First-principles data

the reaction CHCHCCH* → CHCHCC* + H* on Ru(10-15) by harmonic transition-state theory on r²SCAN+rVV10//rev-vdW-DF2 (remark: the same calculation in rev-vdW-DF2 missed its lab check on barriers) -> log10 of the forward rate constant in s⁻¹ at 200 °C 8.9, log10 of the forward rate constant in s⁻¹ at 300 °C 9.7, log10 of the forward rate constant in s⁻¹ at 400 °C 10.3, log10 of the backward rate constant in site⁻¹ s⁻¹ at 300 °C and unit coverages 6.0
*CHNH → *HCN + *H over Mo(111) by harmonic transition-state theory on r²SCAN+rVV10//rev-vdW-DF2 (remark: the same calculation in rev-vdW-DF2 missed its lab check on barriers) -> log10 of the forward rate constant in s⁻¹ at 200 °C 5.2, log10 of the forward rate constant in s⁻¹ at 300 °C 6.5, log10 of the forward rate constant in s⁻¹ at 400 °C 7.5, log10 of the backward rate constant in site⁻¹ s⁻¹ at 300 °C and unit coverages -1.6